DFT results

MACE-MPA-0 (machine-learned potential) gives TaNi5 (P-62m) (remark: without LO-TO splitting) a highest zone-center phonon of 257 cm-1.
rSCAN gives PtS7SeSn3 (R3m) (remark: doubtful: it includes the strain energy of another functional's geometry) a formation energy of -0.49 eV/atom.
WC gives BeCdHgTe3 (P3m1) a calculated band gap of 0.43 eV.
HSE06 gives BeCdSeTe (Pmm2) (+0.5% biaxial strain parallel to (100)) a calculated band gap of 1.75 eV.